At the DFT (r2SCAN) level, WCo$_5$NiAl in P4/mmm shows a net magnetic moment of 0.00 μB per atom. According to r2SCAN+D4, Hg(NO$_3$)$_2$ in Pa$\bar{3}$ has a net magnetic moment of 0.00 μB per atom. According to DFT (r2SCAN), Hf$_5$NbSi$_{10}$As$_2$ in P2$_1$/m has a net magnetic moment of 0.00 μB per atom. At the DFT (r2SCAN) level, LuAl$_3$C$_3$ in R3m shows a net magnetic moment of 0.00 μB per atom. At the r2SCAN+rVV10 level, Sr$_2$MgN$_2$ in I4/m shows a net magnetic moment of 0.00 μB per atom. At the DFT (r2SCAN) level, TiTa$_2$W$_5$In in P4/nmm shows a net magnetic moment of 0.00 μB per atom. At the r2SCAN+rVV10 level, ordered Sr$_{0.5}$Ca$_{0.5}$Al$_2$Te$_4$ in P422 shows a net magnetic moment of 0.00 μB per atom. At the DFT (r2SCAN) level, Pt₂₄Mn₇Ce in Pm-3m, cubic shows a net magnetic moment of 1.02 μB per atom. At the r2SCAN+U level, columbite-type NiV2O6 in Pbcn (remark: the magnetic order is undecided) shows a net magnetic moment of 0.22 μB per atom. According to DFT (r2SCAN), AgSbO3 in Pn-3 has a net magnetic moment of 0.00 μB per atom. At the r2SCAN+rVV10 level, CsSe$_3$S$_3$ in C2/c shows a net magnetic moment of 0.00 μB per atom. At the DFT (r2SCAN) level, Ba$_4$Sr$_5$Mn$_8$TiO$_{27}$ in R3m shows a net magnetic moment of 0.00 μB per atom. According to r2SCAN+rVV10, ordered Mg$_{0.75}$Hg$_{0.25}$Te$_2$ in R$\bar{3}$ has a net magnetic moment of 0.00 μB per atom. At the r2SCAN+rVV10 level, SnGeAs in R$\bar{3}$m shows a net magnetic moment of 0.00 μB per atom. At the DFT (r2SCAN) level, Ti$_7$Tl$_2$B$_{12}$ in P$\bar{6}$m2 shows a net magnetic moment of 0.00 μB per atom. At the DFT (r2SCAN) level, Ca$_2$GeN$_2$ in P4$_2$/mbc shows a net magnetic moment of 0.00 μB per atom. At the DFT (r2SCAN) level, ScZr$_3$C$_2$ in P2/m shows a net magnetic moment of 0.00 μB per atom. According to DFT (r2SCAN), La2BiO2 in Cmme has a net magnetic moment of 0.00 μB per atom. According to DFT (r2SCAN), HfTiV4Mo2O20 in P1 has a net magnetic moment of 0.00 μB per atom. At the r2SCAN+rVV10 level, Ba$_3$(O$_2$)$_7$ in C2/m shows a net magnetic moment of 0.00 μB per atom. According to r2SCAN+rVV10, Cs3SbO4 in Pmmn has a net magnetic moment of 0.00 μB per atom. According to r2SCAN+U, orthorhombic CrVO4 in Cmcm has a net magnetic moment of 0.00 μB per atom. At the DFT (r2SCAN) level, La$_3$YSe$_6$ in R$\bar{3}$ shows a net magnetic moment of 0.00 μB per atom. According to DFT (PBEsol), Ba$_2$Cu$_3$CoS$_4$ in C222 has a net magnetic moment of 0.20 μB per atom.